compound & case & method & remark & BE(Cu 2p3/2) relative to the Fermi edge with single-line experimental calibration [eV] & Cu 2p3/2 core-level shift with respect to the substrate line [eV] \\
\hline
pristine Cu(111) & surface Cu atom (bonded to 9 Cu, and to W of the adsorbate; 0.3 Å below the adsorbate-free surface's top heavy atom) beside the adsorbed product of the step WCl5 → WCl4* + Cl*, coverage 1.14 per nm² & PBEsol ΔSCF on r2SCAN+rVV10 geometries & its lab check passed, but had no case like this; may be in another magnetic state; the product may have lower forms & 933.09 & 0.28 \\